Computed values

With DFT-HSE06, we obtain for LiMnF5 (space group I-4) a spin-alignment-induced bandgap narrowing in HSE06 of 0.78 eV and an Eg (HSE06, FM) of 3.10 eV.

Calculations on iron(IV) fluoride (FeF4) (space group Cmce, #64) with DFT-HSE06 yield a spin-alignment-induced bandgap narrowing in HSE06 of 1.56 eV and an Eg (HSE06, FM) of 1.39 eV.

With DFT-HSE06, we obtain for Cr5SBr8 (space group C2/m, #12) a spin-alignment-induced bandgap narrowing in HSE06 of 0.89 eV and an Eg (HSE06, FM) of 2.02 eV.

With DFT-HSE06, we obtain for FeGe2SbO8 (space group Pm, #6) a spin-alignment-induced bandgap narrowing in HSE06 of 0.73 eV and an Eg (HSE06, FM) of 2.16 eV.

Calculations on Ni2InSbO6 (space group R3, #146) with DFT-HSE06 yield a spin-alignment-induced bandgap narrowing in HSE06 of 0.38 eV and an Eg (HSE06, FM) of 2.57 eV.

Calculations on FeScO3 (space group R-3) with DFT-HSE06 yield a spin-alignment-induced bandgap narrowing in HSE06 of 0.17 eV and an Eg (HSE06, FM) of 3.34 eV.

With DFT-HSE06, we obtain for cesium tetrafluoromanganate(II) (Cs2MnF4) (space group I4/mmm, #139) a spin-alignment-induced bandgap narrowing in HSE06 of 0.69 eV and an Eg (HSE06, FM) of 4.50 eV.

With DFT-HSE06, we obtain for CsFeF4 (space group P4/mmm) a spin-alignment-induced bandgap narrowing in HSE06 of 1.19 eV and an Eg (HSE06, FM) of 3.71 eV.

With DFT-HSE06, we obtain for Zn3MnS4 (space group I-42m, #121) a spin-alignment-induced bandgap narrowing in HSE06 of 0.35 eV and an Eg (HSE06, FM) of 2.93 eV.

Calculations on K2FeF5 (space group P4/mmm, #123) with DFT-HSE06 yield a spin-alignment-induced bandgap narrowing in HSE06 of 0.25 eV and an Eg (HSE06, FM) of 4.43 eV.

Calculations on CsLi2FeF6 (space group Immm, #71) with DFT-HSE06 yield a spin-alignment-induced bandgap narrowing in HSE06 of 0.26 eV and an Eg (HSE06, FM) of 5.25 eV.

With DFT-HSE06, we obtain for Cs2MgCrF6 (space group P4/mmm, #123) a spin-alignment-induced bandgap narrowing in HSE06 of 0.88 eV and an Eg (HSE06, FM) of 3.17 eV.